Calculated properties

compound	symmetry	functional	remark	average volume per atom [A^3/atom]
ScVIr₆	No. 123	PET-OMat-S (machine-learned potential)	-	15
TiCo	No. 62	r2SCAN+rVV10	-	13
orthorhombic YCrO₃	-	DFT (PBEsol)	not the ground state	11
delta-Pd2Al3	P-3m1	r2SCAN+rVV10	-	16